Simulation summary

Within HSE06, O vacancy in amorphous In–Ga–Zn–O with a cation ratio In:Ga:Zn of 3:1:2 (averaged over 4 O sites, each coordinated by 1 In, 1 Ga and 2 Zn) (remark: a learned potential made the glass; probably too shallow; leaves out levels buried in the valence band; some of its traps are shallow in r2SCAN, and may ionise in a larger cell) is found to have a filled KS defect level referenced to the conduction-band minimum, charge 0 of -1.32 eV.
Within DD-PBE0, an O vacancy holding one H in amorphous Ga-Zn oxide (Ga:Zn = 1:2) (avg. over sites) (remark: a learned potential made the glass; not checked against measurements; leaves out levels buried in the valence band, so may be too shallow; some of its traps are shallow in r2SCAN, and may ionise in a larger cell) is found to have a filled KS defect level referenced to the conduction-band minimum, charge -1 of -2.29 eV.
Within HSE06 (relaxed in HSE06), substitutional hydrogen on an oxygen site, H_O, in amorphous indium gallium zinc oxide (In:Ga:Zn = 5:1:6) (avg. over sites) (remark: a learned potential made the glass; not checked against measurements; leaves out levels buried in the valence band, so may be too shallow; some of its traps are shallow in r2SCAN, and may ionise in a larger cell) is found to have a filled KS defect level referenced to the conduction-band minimum, charge -1 of -0.67 eV.
Within HSE06 (relaxed in HSE06), O vacancy in low-density a-InGaZnO4 (density 5.53 g/cm³) (avg. over sites) (remark: a learned potential made the glass; probably too shallow; leaves out levels buried in the valence band, so may be too shallow; some of its traps are shallow in r2SCAN, and may ionise in a larger cell) is found to have a filled KS defect level referenced to the conduction-band minimum, charge 0 of -1.45 eV.